r²SCAN+rVV10 run on clean Si(001)-(2×1) surface, gain peak (mostly the scissor of NH2 bonded to Si) in the infrared difference spectrum (after less before, reacting groups only, field normal to the surface, 20 cm-1 line width) of the step NH3(g) → NH2* + H* (at the two atoms of one dimer (bare Si and bare Si)), 2.4 nm² supercell (remark: not checked against measurements; the product may have lower forms) finished: gain in integrated IR intensity per cell, taken as that of one line of matching height = 43 km/mol